DFT results

TaAl3 [I4/mmm], D022 structure, in uniaxial strain normal to (110), lateral lattice held
functional: DFT-r2SCAN
distance between the Ta-Al neighbours that the load stretches most (at 15% tensile strain): 3.117 Å
distance between the Ta-Al neighbours that the load stretches most (at 18% tensile strain): 3.198 Å
distance between the Ta-Al neighbours that the load stretches most (at 21% tensile strain): 3.279 Å
distance between the Ta-Al neighbours that the load stretches most (at 24% tensile strain): 3.361 Å
distance between the Ta-Al neighbours that the load stretches most (at 27% tensile strain): 3.442 Å